TlInS2(10-12) (P6_3/mmc) on Ge(100) (Fd-3m), fit 2; r²SCAN+rVV10 with HSE06 band edges; valence band lineup (TlInS2 measured from Ge) -1.16 eV; conduction band lineup (TlInS2 measured from Ge) -1.05 eV
AgCl(100) (Fm-3m) on Bi2SiO5(100) (Cmc2_1); r²SCAN+rVV10 with HSE06 band edges; valence band lineup (AgCl measured from Bi2SiO5) 1.32 eV; conduction band lineup (AgCl measured from Bi2SiO5) -0.0599 eV
F-43m CdSe(100) on F-43m CdS(100), fit 2; r²SCAN+rVV10 with HSE06 band edges; valence band lineup (CdSe measured from CdS) 0.568 eV; conduction band lineup (CdSe measured from CdS) -0.152 eV
La2O2Te(103) (I4/mmm) on Ca4As2O(101) (I4/mmm); r²SCAN+rVV10 with HSE06 band edges; valence band lineup (La2O2Te measured from Ca4As2O) -0.645 eV; conduction band lineup (La2O2Te measured from Ca4As2O) 0.112 eV